Computed values

[DFT (r2SCAN)] cuprite (dicopper oxide), point defect Ge_i, in the lowest form on its migration path (remark: a rival form or path lies close; not checked against measurements): lowest principal value of the elastic dipole (positive if it expands the crystal) (charge +2, Fermi level at the valence band top) = 11.8 eV, middle principal value of the elastic dipole (positive if it expands the crystal) (charge +2, Fermi level at the valence band top) = 13.4 eV, highest principal value of the elastic dipole (positive if it expands the crystal) (charge +2, Fermi level at the valence band top) = 15.6 eV
[ωB97M-V/SMD//B3LYP-D4] B-O bond of BF2-OSi(OH)3 (model cluster of borosilicate glass) cleaved in water by two HF units, 3 further explicit waters, etchant at 1 mol/L, its parts already together, associative path (remark: this method missed its lab check; rough, as its top isn't a saddle): gas-phase electronic part of the Gibbs energy barrier at 25 °C = 111.3 kJ/mol, continuum solvation part of the Gibbs energy barrier at 25 °C = -19.2 kJ/mol, zero-point part of the Gibbs energy barrier at 25 °C = -7.2 kJ/mol, thermal enthalpy part of the Gibbs energy barrier at 25 °C = 5.3 kJ/mol, entropic (-TΔS) part of the Gibbs energy barrier at 25 °C = -13.4 kJ/mol
[rev-vdW-DF2//r²SCAN+rVV10] amorphous AlF3, reaction Al* + 3 F* + 2 pyridine(g) → Al vacancy + AlF3(py)2(g) (py = pyridine) at a top Al atom (originally bonded to 5 F), 1.39 nm² cell (remark: not checked against measurements; one site of one small amorphous model): overall reaction energy per atom removed = 1.09 eV
[DFT (r2SCAN)] o-hafnium dioxide [Pca21], (H_i + Al_Hf) complex, charge 0, C1 symmetry, local vibrational mode: the highest of 2, mainly a stretch of O-H (remark: rough, as the stretch pulls hard on its neighbours): harmonic wavenumber = 3455 cm-1, harmonic wavenumber (D in place of the defect's H) = 2512 cm-1, harmonic wavenumber (¹⁸O in place of ¹⁶O at an O 0.98 Å from the defect's H) = 3444 cm-1
[DD-PBE0 on HSE06 geometries] wurtzite gallium mononitride, (Cd_Ga + As_N) complex, charge 0, spin 1/2, about Cs symmetry, nucleus: Ga with 4 N at 1.91 to 1.97 Å, 3.31 Å from the atom with the most spin (remark: the isotropic part lacks core polarization): isotropic ⁶⁹Ga hyperfine coupling a = -10.2 MHz, axial ⁶⁹Ga hyperfine coupling b (A∥ = a + 2b) = 0.35 MHz
[ωB97M-V//ωB97X-D3(BJ)] pre-reaction complex of the gas-phase protolysis Al(NH2)Cl2 + NH3 → Al(NH2)2Cl + HCl, singlet (remark: not checked against measurements): enthalpy at 298 K relative to the separated reactants = -128.2 kJ/mol
[optB88-vdW//rev-vdW-DF2] the reaction SiF2N(CH3)2* → SiFN(CH3)2* + F* on Si/Ti-terminated Ti5Si3(0001) (remark: not checked against measurements; the program warned about an electronic state): reaction energy (each species adsorbed separately) = -0.93 eV
[DFT (PBEsol)] Ta vacancy diffusing along the (10-12) twin boundary of WC-prototype TaN (remark: not checked against measurements; the defect probably lies lower away from the boundary): migration barrier (along [1-210]) = 2.42 eV, migration barrier (along [10-1-1]) = 3.56 eV, migration barrier in the easiest direction minus the bulk's = 0.55 eV, migration barrier in the easiest direction minus the bulk's, plus the segregation energy = 0.21 eV
[DFT (PBEsol)] Sn-segregated Ru(0001)/3C-SiC(111) coincidence interface, Si-terminated, one solute atom per 0.76 nm², matched at 4:3 surface cells, rotated by 30°, SiC strained by 1.4% and 1.4% (remark: the same calculation in r2SCAN missed its lab check; an idealized interface, with no sites tried inside the SiC): Rice-Wang change in the work of separation per solute atom (negative if embrittling) (solute on the Ru fracture surface) = -1.77 eV
[optB86b-vdW on r²SCAN geometries] NbSi2 (niobium disilicide) [P6222], cobalt diffusing by the vacancy mechanism, on Nb's site, paired with a vacancy of Nb (remark: the same calculation in r2SCAN missed its lab check; an upper bound): activation energy of diffusion at a fixed vacancy concentration = 4.25 eV
[hybrid DFT (HSE06)] wurtzite AlN [P63mc], Li on Al's site next to S on N's site, charge +1, spin 1, about Cs symmetry, nucleus: Al with 4 N at 1.86 to 1.93 Å, 1.93 Å from the atom with the most spin, mean of 2 alike (remark: the isotropic part lacks core polarization): isotropic ²⁷Al hyperfine coupling a = -11.3 MHz, axial ²⁷Al hyperfine coupling b (A∥ = a + 2b) = 1.17 MHz
[DD-r²SCAN] quartz (silicon(IV) oxide) [P3221], (P_Si + P_Si) complex, net spin 1 μB at charge +1 and 0 μB at charge 0 (remark: one charge is never the lowest (negative U); such values missed their lab check): vertical emission energy if radiative (electron capture at charge +1) = 2.39 eV, vertical photoionization energy (electron release from charge 0) = 7.34 eV, vertical emission energy if radiative (hole capture at charge 0) = 3.24 eV, vertical photoionization energy (hole release from charge +1) = 8.19 eV
[hybrid DFT (HSE06)] HfZrO4 (hafnium zirconate) [Pc], (Ta_Hf + Al_Zr) complex, an ordered alloy, in its lowest form at each charge (remark: the supercell may bias an open shell's anisotropy; its two charges lie on unlike sites or axes; a charge isn't stable at this strain; not checked against measurements): transition level above the valence band top at +2% biaxial strain in the (001) plane (-1/-2) = 4.902 eV
[collision-limit rate theory on PBE0-D3(BJ)//ωB97X-D3(BJ)] bimolecular gas-phase exchange ScHBr2 + SiH4 → ScH2Br + SiH3Br (remark: not checked against measurements; no saddle was found, and the real rate may be far lower): log10 of an upper bound on the rate constant in cm³ molecule⁻¹ s⁻¹ (100 °C, high-pressure limit) = -29.1, log10 of an upper bound on the rate constant in cm³ molecule⁻¹ s⁻¹ (200 °C, high-pressure limit) = -24.7, log10 of an upper bound on the rate constant in cm³ molecule⁻¹ s⁻¹ (300 °C, high-pressure limit) = -21.8, log10 of an upper bound on the rate constant in cm³ molecule⁻¹ s⁻¹ (400 °C, high-pressure limit) = -19.8
[r²SCAN+rVV10//rev-vdW-DF2] CH3 on Cl-precovered Mo(110) (8.9 Cl/nm²), 1.12 nm² cell (remark: the same calculation in rev-vdW-DF2 missed its lab check on clean surfaces; the layer rearranges into a higher form than its reference, and a lower one may exist): adsorption energy (negative if bound) = -1.06 eV, change in adsorption energy from the clean surface (positive if weaker) = 1.59 eV
[r²SCAN+rVV10] fluorinated bixbyite Y2O3(111), with 3.1 bridging F per nm², O atom (in C2H3O2; bonded to C, and to Y of the surface) of reacted acetic acid (split into C2H3O2 (on Y) and H (on O)), coverage 0.52 per nm² (remark: other products may be lower): bond length O-C = 1.25 Å, bond length O-Y (to the surface) = 2.35 Å, height above the adsorbate-free surface's top heavy atom = 0.9 Å
[rev-vdW-DF2] clean alpha-Al2O3 (0001), band of the antisymmetric Al-O stretch of O bonded to three Al and Mo (mixed with the Al-F stretch of F bonded to Al and Mo; the lower in wavenumber of 2 such; one mode per cell) at the reacting site after the step MoF6 → MoF5* + F*, 1.4 nm² cell (remark: not checked against measurements; the product may have lower forms; less sure, as it couples to atoms that were held): infrared intensity (per cell, field normal to the surface) = 2.6 km/mol
[RPBE on rescaled r²SCAN geometries] MoSi2 (moly disilicide) [I4/mmm], hydrogen interstitial migration (remark: not checked against measurements): migration barrier for diffusion within the (001) plane (without zero-point energy) = 0.36 eV, migration barrier for diffusion within the (001) plane (with zero-point energy from r2SCAN) = 0.36 eV
[r²SCAN-D4//ωB97X-D3(BJ)] the gas-phase dissociation YH(OiPr)2 → YH(OiPr) + OiPr (remark: not checked against measurements): bond dissociation energy at 0 K = 4.76 eV
[hybrid DFT (HSE06)] C dangling bond (backed by three Si, a C adatom over a second-layer C) with B in place of the C near the interface of SiO2 on the polar faces of 4H-SiC, 0.4 Å into the amorphous SiO2 from interface 1, the Si face, (0001), of 4H-SiC against SiO2 (remark: one site in one model; this method missed its lab check): isotropic Si-29 hyperfine coupling of the atom with the most spin (charge state +1) = -66.5 MHz
[HSE06 (relaxed in HSE06)] substitutional H on an O site in amorphous indium silicon oxide (In/Si = 5/1), mean over sites (remark: a learned potential made the glass; not checked against measurements): reaction energy per H of filling the vacancy from H2 gas (negative if favourable) (charge 0 when empty and +1 when filled, Fermi level at the conduction band minimum) = -0.61 eV, reaction energy per H of filling the vacancy from H2 gas (negative if favourable) (charge +2 when empty and +1 when filled, Fermi level at the conduction band minimum) = -0.14 eV
[DFT (PBEsol)] Ti substituting for Sc at the Σ3 (112)[1-10] symmetric tilt grain boundary in L12 Al3Sc, 0.61 solute atoms per nm² (remark: not checked against measurements): segregation energy from the same sort of site in bulk Al3Sc (negative if bound) (most stable site) = -0.44 eV
[harmonic transition-state theory on optB88-vdW//rev-vdW-DF2] the reaction HCOOH* → COOH* + H* on Ir(111) precovered with 2.5 Me-amd per nm², 1.61 nm² cell, Me-amd: N,N'-dimethylacetamidinate (remark: the same calculation in rev-vdW-DF2 missed its lab check on clean surfaces' barriers; any barrier to entering the layer is left out): log10 of the reaction probability per collision from the gas (300 °C, if the layer doesn't block it) = -1.9
[PBEsol ΔSCF on HSE06 geometries] Hf0.5Zr0.5O2/SiO2 on Si(001), O atom (bonded to 1 H at 0.98 Å, 2 Hf at 2.19 to 2.48 Å and 1 Zr at 2.32 Å; bonded to the added H; 2.1 Å into the amorphous Hf0.5Zr0.5O2 from the SiO2/Hf0.5Zr0.5O2 interface nearest the channel's lower face) at interstitial H (charge +1; 1.4 Å into the amorphous Hf0.5Zr0.5O2 from the SiO2/Hf0.5Zr0.5O2 interface nearest the channel's lower face) in a stack (remark: atoms' shifts narrowly missed their lab check; one small model of the interface; a final state kept from drawing electrons into an empty level; includes this model's interface dipole): core-level O 1s binding-energy shift (relative to the mean line inside the amorphous SiO2 on the channel's upper face without the defect) = 0.02 eV, initial-state part of the O 1s shift (relative to the mean line inside the amorphous SiO2 on the channel's upper face without the defect) = 0.63 eV, final-state (screening) part of the O 1s shift (relative to the mean line inside the amorphous SiO2 on the channel's upper face without the defect) = -0.61 eV